TlAs (F-43m, no. 216), (110) face, d_slab = 13.5 Å / GGA-PBE / electronic DOS in a window of about ±0.2 eV centered on the Fermi energy: 0.043 states/eV per atom
AuAl (Pnma), (001) surface, 12.5 Å film / GGA-PBEsol / electronic DOS in a window of about ±0.2 eV centered on the Fermi energy: 0.326 states/eV per atom
orthorhombic WTe2, sheet, 1-layer / DFT-LDA / electronic DOS in a window of about ±0.2 eV centered on the Fermi energy: 0.173 states/eV per atom
fcc Ag, (001) face, d_slab = 6.1 Å / GGA-PBE / electronic DOS in a window of about ±0.2 eV centered on the Fermi energy: 0.342 states/eV per atom
vulcanite (CuTe) (Pmmn, no. 59) / r2SCAN+D4 / electronic DOS in a window of about ±0.2 eV centered on the Fermi energy: 0.326 states/eV per atom / average electron speed at the Fermi level: 7.324 10⁵ m/s
GaSbTe3 (R3m, no. 160) / DFT-LDA / electronic DOS in a window of about ±0.2 eV centered on the Fermi energy: 0.341 states/eV per atom
RhAuPb4 (I422, no. 97), (100) face, d_slab = 14.2 Å / GGA-PBEsol / electronic DOS in a window of about ±0.2 eV centered on the Fermi energy: 0.554 states/eV per atom
TiPtSe3Te (Cm, no. 8), sheet, 2L / PBE+D3(BJ) / electronic DOS in a window of about ±0.2 eV centered on the Fermi energy: 0.241 states/eV per atom
Co2AlSi2 (P-3m1, no. 164), (11-20) face, d_slab = 3.9 Å / GGA-PBEsol / electronic DOS in a window of about ±0.2 eV centered on the Fermi energy: 0.657 states/eV per atom
rutile MoO2 (P42/mnm, no. 136), (100) face, d_slab = 7.0 Å / optB88-vdW (remark: doubtful: the run may have ended in a false, metastable or unconverged electronic or spin state) / electronic DOS in a window of about ±0.2 eV centered on the Fermi energy: 0.889 states/eV per atom / DOS spin polarization near E_F: 7.72 % / max. atomic spin moment m_s: 0.962 μB
In6Al (C2/m, no. 12), (100) face, d_slab = 17.5 Å / GGA-PBE / electronic DOS in a window of about ±0.2 eV centered on the Fermi energy: 0.494 states/eV per atom
TaSiC2 (P3m1, no. 156), (11-20) face, d_slab = 9.7 Å / revPBE / electronic DOS in a window of about ±0.2 eV centered on the Fermi energy: 0.305 states/eV per atom
MoB2, (11-20) film, ~11 Å thick / WC / electronic DOS in a window of about ±0.2 eV centered on the Fermi energy: 0.504 states/eV per atom
MoReS4 (Cm, no. 8) / WC / electronic DOS in a window of about ±0.2 eV centered on the Fermi energy: 0.433 states/eV per atom
HfVTe4 (P2/m), sheet, 1 layer / DFT-LDA / electronic DOS in a window of about ±0.2 eV centered on the Fermi energy: 0.605 states/eV per atom / DOS spin polarization near E_F: 53.80 % / max. atomic spin moment m_s: 1.263 μB
TiNbGe2 (Cmmm, no. 65), (010) face, d_slab = 9.4 Å / GGA-PBE / electronic DOS in a window of about ±0.2 eV centered on the Fermi energy: 0.684 states/eV per atom
bcc Nb, (110) face, d_slab = 9.4 Å / PW91 / electronic DOS in a window of about ±0.2 eV centered on the Fermi energy: 1.324 states/eV per atom
Ir4Pd (C2/m, no. 12) / r²SCAN / electronic DOS in a window of about ±0.2 eV centered on the Fermi energy: 1.113 states/eV per atom
rock-salt TiN (Fm-3m, no. 225), (110) face, d_slab = 8.9 Å / r²SCAN / electronic DOS in a window of about ±0.2 eV centered on the Fermi energy: 0.363 states/eV per atom
ZrTi2N3 (C2/m, no. 12), (100) face, d_slab = 13.0 Å / DFT-LDA / electronic DOS in a window of about ±0.2 eV centered on the Fermi energy: 0.381 states/eV per atom
ordered W0.5Mo0.5GeSi (Cm, no. 8), (010) face, d_slab = 4.9 Å / GGA-PBE / electronic DOS in a window of about ±0.2 eV centered on the Fermi energy: 0.678 states/eV per atom
LiAl3 (I4/mmm, no. 139) / r²SCAN / electronic DOS in a window of about ±0.2 eV centered on the Fermi energy: 0.313 states/eV per atom / average electron speed at the Fermi level: 11.59 10⁵ m/s
B2 TiRu (Pm-3m, no. 221), (110) face, d_slab = 6.5 Å / GGA-PBE / electronic DOS in a window of about ±0.2 eV centered on the Fermi energy: 0.758 states/eV per atom
PtNiSi (P3m1, no. 156), (11-20) face, d_slab = 7.8 Å / GGA-PBE / electronic DOS in a window of about ±0.2 eV centered on the Fermi energy: 0.568 states/eV per atom
MnP-type NiSi / revPBE / electronic DOS in a window of about ±0.2 eV centered on the Fermi energy: 0.285 states/eV per atom
VReSi4, (100) film, about 8 Å thick ({001} on the underlying tetragonal axes) / r²SCAN / electronic DOS in a window of about ±0.2 eV centered on the Fermi energy: 0.554 states/eV per atom
PdMg3 (Pm-3m, no. 221), (111) face, d_slab = 9.6 Å / GGA-PBE (remark: doubtful) / electronic DOS in a window of about ±0.2 eV centered on the Fermi energy: 0.464 states/eV per atom
CaSi, (100) film, ~11 Å thick / GGA-PBEsol / electronic DOS in a window of about ±0.2 eV centered on the Fermi energy: 0.543 states/eV per atom
Mn2SbBi (P-6m2, no. 187), (11-20) face, d_slab = 6.3 Å / WC / electronic DOS in a window of about ±0.2 eV centered on the Fermi energy: 0.513 states/eV per atom / DOS spin polarization near E_F: -9.04 % / max. atomic spin moment m_s: 4.057 μB
ZrSnSe2Te2 (Pm, no. 6), sheet, 1-layer / GGA-PBE / electronic DOS in a window of about ±0.2 eV centered on the Fermi energy: 0.254 states/eV per atom
Mg2Ge, (111) film, approximately 11 Å thick, with Sn on the outermost Mg sites / GGA-PBEsol / electronic DOS in a window of about ±0.2 eV centered on the Fermi energy: 0.195 states/eV per atom
CaPd2Si2 (I4/mmm, no. 139) / r²SCAN / electronic DOS in a window of about ±0.2 eV centered on the Fermi energy: 0.484 states/eV per atom